First-principles data

At the DFT (PBEsol) level, Cs2F6KNi(110) (Fm-3m) (9.4 Å slab) (remark: doubtful: the cell isn't fully relaxed) shows a γ_surf of 0.3 J/m2.